{"compound": "YbCuPb", "space_group": "P63/mmc", "method": "r2SCAN", "Yb 5d PDOS per atom integrated over occupied states": 1.9, "DOS-weighted average of E − EF over occupied Yb 5d states [eV]": -3.40, "Yb 4f PDOS per atom integrated over occupied states": 13.7, "DOS-weighted average of E − EF over occupied Yb 4f states [eV]": -0.31, "Cu 3d PDOS per atom integrated over occupied states": 9.7, "DOS-weighted average of E − EF over occupied Cu 3d states [eV]": -2.99}
{"compound": "NbSnTe2", "space_group": "P-6m2", "method": "r2SCAN+rVV10", "Te 5s PDOS per atom integrated over occupied states": 1.7, "DOS-weighted average of E − EF over occupied Te 5s states [eV]": -11.54, "Te 5p PDOS per atom integrated over occupied states": 4.2, "DOS-weighted average of E − EF over occupied Te 5p states [eV]": -3.17}
{"compound": "BiAu5Mg", "space_group": "P4/mmm", "method": "r2SCAN", "Au 5d PDOS per atom integrated over occupied states": 9.7, "DOS-weighted average of E − EF over occupied Au 5d states [eV]": -4.63, "Bi 6s PDOS per atom integrated over occupied states": 2.0, "DOS-weighted average of E − EF over occupied Bi 6s states [eV]": -11.00, "Bi 6p PDOS per atom integrated over occupied states": 3.3, "DOS-weighted average of E − EF over occupied Bi 6p states [eV]": -3.20}
{"compound": "Nb3Tl2Cl9", "space_group": "C2/m", "method": "r2SCAN+rVV10", "Tl 6s PDOS per atom integrated over occupied states": 2.0, "Tl 6s-band center vs. VBM (occupied states) [eV]": -4.68, "Tl 6p PDOS per atom integrated over occupied states": 0.7, "Nb 4d PDOS per atom integrated over occupied states": 3.8, "Nb 4d-band center vs. VBM (occupied states) [eV]": -3.13, "Cl 3p PDOS per atom integrated over occupied states": 5.3}
{"compound": "C11H8AuCl2N", "space_group": "Cc", "method": "r2SCAN+rVV10", "C 2p PDOS per atom integrated over occupied states": 2.8, "C 2p-band center vs. VBM (occupied states) [eV]": -4.67, "Cl 3p PDOS per atom integrated over occupied states": 5.5, "Cl 3p-band center vs. VBM (occupied states) [eV]": -1.58}
{"compound": "Zr3Rb2OF12", "space_group": "R-3m", "method": "r2SCAN", "F 2p PDOS per atom integrated over occupied states": 5.6, "F 2p-band center vs. VBM (occupied states) [eV]": -2.03}
{"compound": "AgLaSrSi3", "space_group": "Fmmm", "method": "r2SCAN", "Si 3p PDOS per atom integrated over occupied states": 3.2, "DOS-weighted average of E − EF over occupied Si 3p states [eV]": -2.98}
{"compound": "BaH2Cl4", "space_group": "Fddd", "method": "r2SCAN+rVV10", "Ba 5p PDOS per atom integrated over occupied states": 6.0, "Ba 5p-band center vs. VBM (occupied states) [eV]": -10.33, "H 1s PDOS per atom integrated over occupied states": 0.5, "H 1s-band center vs. VBM (occupied states) [eV]": -4.66, "Cl 3p PDOS per atom integrated over occupied states": 5.6, "Cl 3p-band center vs. VBM (occupied states) [eV]": -1.03}
{"compound": "Ti7Cr6", "space_group": "C2/m", "method": "r2SCAN", "Ti 3d PDOS per atom integrated over occupied states": 2.9, "DOS-weighted average of E − EF over occupied Ti 3d states [eV]": -1.20, "Cr 3d PDOS per atom integrated over occupied states": 5.2, "DOS-weighted average of E − EF over occupied Cr 3d states [eV]": -1.86}
{"compound": "Ga2PaBr6", "space_group": "R-3", "method": "r2SCAN+rVV10", "Ga 4s PDOS per atom integrated over occupied states": 2.0, "Ga 4s-band center vs. VBM (occupied states) [eV]": -4.44, "Ga 4p PDOS per atom integrated over occupied states": 0.8, "Pa 6d PDOS per atom integrated over occupied states": 2.3, "Pa 5f PDOS per atom integrated over occupied states": 1.8, "Pa 5f-band center vs. VBM (occupied states) [eV]": -1.33}
{"compound": "SnAlAg2Se4", "space_group": "I-4", "method": "r2SCAN+rVV10", "Se 4p PDOS per atom integrated over occupied states": 4.7, "DOS-weighted average of E − EF over occupied Se 4p states [eV]": -3.72}
{"compound": "ordered SrMg1.5Cd0.5", "space_group": "R-3m", "method": "r2SCAN", "Cd 4d PDOS per atom integrated over occupied states": 10, "DOS-weighted average of E − EF over occupied Cd 4d states [eV]": -8.83}
{"compound": "Na3SbO(PO4)2", "space_group": "P212121", "method": "r2SCAN", "O 2p PDOS per atom integrated over occupied states": 5.1, "O 2p-band center vs. VBM (occupied states) [eV]": -2.54}
{"compound": "V2SiO7", "space_group": "Pa-3", "method": "r2SCAN", "V 3d PDOS per atom integrated over occupied states": 2.9, "V 3d-band center vs. VBM (occupied states) [eV]": -3.63, "Si 3p PDOS per atom integrated over occupied states": 0.7, "Si 3p-band center vs. VBM (occupied states) [eV]": -5.40, "O 2p PDOS per atom integrated over occupied states": 4.8, "O 2p-band center vs. VBM (occupied states) [eV]": -2.69}
{"compound": "SrThB2O6", "space_group": "R-3", "method": "r2SCAN", "O 2p PDOS per atom integrated over occupied states": 4.9, "O 2p-band center vs. VBM (occupied states) [eV]": -2.41}
{"compound": "ordered RhSb0.75As0.25", "space_group": "Pm", "method": "r2SCAN", "As 4s PDOS per atom integrated over occupied states": 1.7, "DOS-weighted average of E − EF over occupied As 4s states [eV]": -11.99, "As 4p PDOS per atom integrated over occupied states": 3.4, "DOS-weighted average of E − EF over occupied As 4p states [eV]": -4.57}